(21-33) twin boundary in hexagonal close-packed rhenium; DFT-r2SCAN; minimum Re-Re internuclear distance: 2.55 Å